Compound & Symmetry & Case & Method & Remark & Result \\
\hline
Ca3Cl2Cu2O4 & I4/mmm & - & rev-vdW-DF2 & - & formation enthalpy -2.18 eV per atom \\
C3Pt2Si3Sn2 & P3m1 & (11-20) biaxial strain, ε = -1.2% & optB88-vdW & - & electronic DOS in a window of about ±0.2 eV centered on the Fermi energy 0.264 states/eV per atom \\
LiNd2AgAs4 & P-4m2 & - & DFT-PBE & doubtful & electronic DOS in a window of about ±0.2 eV centered on the Fermi energy 0.618 states/eV per atom; spin polarization near the Fermi level 64.22 % \\
sodium titanium vanadium fluoride (Na6Ti2VF18) & P-3m1 & - & PBE+U & - & largest single-site spin moment (m_max) 0.990 μB \\